DFT (PBEsol) run on copper (Fm-3m, cubic), Mn impurity on the (111) surface, Mn_ad attached to the A step, unreconstructed (557) vicinal with 12.4 Å wide terraces, step coverage 1 Mn per 7.6 Å (remark: converged only to about 0.04 eV) finished: change in work function (Φ − Φ_clean) = -0.22 eV
DFT (PBEsol) run on nickel (Fm-3m, cubic), Au impurity on the (111) surface, Au substituting for a mid-terrace surface Ni atom on unreconstructed vicinal (332), close-packed B-type steps (triangular microfacet), terrace width 11.3 Å, one Au per 7.3 Å of step (remark: converged only to about 0.04 eV) finished: change in work function (Φ − Φ_clean) = -0.01 eV
DFT (PBEsol) run on ruthenium metal (P63/mmc, hexagonal), Si impurity on the (0001) surface, unreconstructed stepped (01-19) slab, B-type steps (close-packed, triangular microfacet) alternating with A-type, terraces 10.5 Å wide on average, Si impurity on an outermost-layer Ru site at the centre of the terrace, 8.1 Å of step per impurity (remark: converged only to about 0.04 eV) finished: change in work function (Φ − Φ_clean) = -0.02 eV
DFT (PBEsol) run on molybdenum (Im-3m, cubic), Cu impurity on the (110) surface, (5 4 -1) vicinal slab, no reconstruction, steps ∥ [1-11], terraces 11.5 Å across, 1 step-bound Cu adatom/8.1 Å of step (remark: converged only to about 0.04 eV) finished: change in work function (Φ − Φ_clean) = 0.00 eV
DFT (PBEsol) run on palladium (Fm-3m, cubic), In impurity on the (111) surface, vicinal (332) face without reconstruction, 12.7 Å terraces separated by close-packed B ledges (triangular microfacets), one In solute per 8.2 Å of ledge, replacing an outermost-layer Pd atom at the foot of the ledge (remark: converged only to about 0.04 eV) finished: change in work function (Φ − Φ_clean) = -0.02 eV
DFT (PBEsol) run on Pt (Fm-3m), adsorbed atomic S on the (111) surface, unreconstructed, with the B step (close-packed, with a triangular microfacet), on the vicinal (332) surface with terraces 12.8 Å wide, one S per 8.3 Å of step, with S at the step, in an fcc hollow, bonded to 2 Pt of the step's edge and 1 Pt of the terrace (remark: converged only to about 0.04 eV) finished: change in work function (Φ − Φ_clean) = -0.09 eV
DFT (PBEsol) run on Ag (Fm-3m), adsorbed atomic S on the (111) surface, unreconstructed, with the B step (close-packed, with a triangular microfacet), on the vicinal (332) surface with terraces 13.2 Å wide, one S per 8.6 Å of step, with S at the step, in an fcc hollow, bonded to 2 Ag of the step's edge and 1 Ag of the terrace (remark: converged only to about 0.04 eV) finished: change in work function (Φ − Φ_clean) = 0.45 eV
DFT (PBEsol) run on Rh (Fm-3m), adsorbed atomic O on the (111) surface, unreconstructed, with the B step (close-packed, with a triangular microfacet), on the vicinal (332) surface with terraces 12.3 Å wide, one O per 8.0 Å of step, with O in the terrace's middle, in an fcc hollow, bonded to 3 Rh of the terrace (remark: converged only to about 0.04 eV) finished: change in work function (Φ − Φ_clean) = 0.16 eV